HfMoCo4 [F-43m, cubic]; LAK; mean density of states in a window of roughly ±0.2 eV centred on E_F: 1.486 states/eV per atom
NiCu3Al4 [P4/mmm, tetragonal], +1.5% biaxial strain parallel to (110); DFT (LDA); mean density of states in a window of roughly ±0.2 eV centred on E_F: 0.253 states/eV per atom
Ni2Cu3 [I4/mmm, tetragonal], ε_[110] = +3%, uniaxial; DFT-PBE (remark: doubtful); mean density of states in a window of roughly ±0.2 eV centred on E_F: 0.825 states/eV per atom
Nb2AsP [Imm2, orthorhombic], +3.6% shear, axes [100] and [010]; optB88-vdW (remark: doubtful); mean density of states in a window of roughly ±0.2 eV centred on E_F: 0.202 states/eV per atom
Li2CrCoP2 [P-4m2, tetragonal]; SCAN (remark: doubtful); mean density of states in a window of roughly ±0.2 eV centred on E_F: 0.287 states/eV per atom; spin polarization P close to the Fermi level: 0.63 %; highest spin magnetic moment among all atomic sites: 2.241 μ_B
Mn2NiAuSb2 [R3m, rhombohedral]; DFT-r2SCAN; mean density of states in a window of roughly ±0.2 eV centred on E_F: 0.173 states/eV per atom; spin polarization P close to the Fermi level: 88.33 %; highest spin magnetic moment among all atomic sites: 4.190 μ_B
TiBiFe2O6 [R3, rhombohedral], ε_[11-20] = -0.75%, uniaxial; DFT-PBE (remark: doubtful: the cells may differ in a second way, such as a distortion that only some of them made, so their differences needn't come from the stated change); mean density of states in a window of roughly ±0.2 eV centred on E_F: 0.588 states/eV per atom; spin polarization P close to the Fermi level: -2.03 %; highest spin magnetic moment among all atomic sites: 3.423 μ_B; energy difference ΔE with respect to the unstrained lattice: -2.404 meV atom⁻¹; stress along the uniaxial loading direction (positive for tension): -0.833 GPa
W2PtS6 [P3m1, trigonal]; DFT-r2SCAN; mean density of states in a window of roughly ±0.2 eV centred on E_F: 0.315 states/eV per atom
Na2CoNiO4 [P-3m1, trigonal]; rSCAN; mean density of states in a window of roughly ±0.2 eV centred on E_F: 0.880 states/eV per atom; spin polarization P close to the Fermi level: 9.42 %; highest spin magnetic moment among all atomic sites: 2.585 μ_B
In2GaSeS3 [P3m1, trigonal]; DFT (LDA); mean density of states in a window of roughly ±0.2 eV centred on E_F: 0.423 states/eV per atom
In3Sn2 [Fmmm, orthorhombic], (001)-plane biaxial strain: +2.4%, cell clamped out of plane; DFT-PBE; mean density of states in a window of roughly ±0.2 eV centred on E_F: 0.527 states/eV per atom
VNbS4, freestanding sheet, biaxial in-plane strain ε = +2%; optB86b-vdW; mean density of states in a window of roughly ±0.2 eV centred on E_F: 0.661 states/eV per atom; spin polarization P close to the Fermi level: -30.99 %; highest spin magnetic moment among all atomic sites: 0.773 μ_B